Simulation summary

am-SiO2 with 4.1 F per nm² of surface, ligand transfer F* + HBr → Br* + HF, which hands Br to a top Si atom (originally bonded to 3 O and 1 F), simulation cell with a 1.45 nm² cross-section parallel to the surface
functional: transition-state theory on HSE06-D3(BJ)//r2SCAN+rVV10
remark: r2SCAN+rVV10 missed its lab check on barriers; one patch of a glass that a learned potential made; the surface is metastable, as it has a lower form
log10 of the rate of crossing the barrier in s⁻¹ (from the gas at 1 Torr, per free site, 150 °C): -16.5
log10 of the rate of crossing the barrier in s⁻¹ (from the gas at 1 Torr, per free site, 250 °C): -12.9
log10 of the rate of crossing the barrier in s⁻¹ (from the gas at 1 Torr, per free site, 350 °C): -10.4
log10 of the rate constant of crossing the barrier in s⁻¹ (from the adsorbed state, 150 °C): -11.5
log10 of the rate constant of crossing the barrier in s⁻¹ (from the adsorbed state, 250 °C): -7.2
log10 of the rate constant of crossing the barrier in s⁻¹ (from the adsorbed state, 350 °C): -4.2